Simulation summary

According to r2SCAN, the Ca-Pd-Ga compound Ca2PdGa7 (P-4m2) has a Fermi speed of 8.25 10⁵ m/s, a ħω_p,a of 5.66 eV, a plasma frequency along the b axis of 5.66 eV and an ω_p,c of 3.31 eV.